DFT results

AuPdSn [F-43m], in the unit cell of AuInSn / PBEsol / density of states within about 0.2 eV of the Fermi level: 0.564 states/eV per atom / mean Fermi velocity: 7.560 10⁵ m/s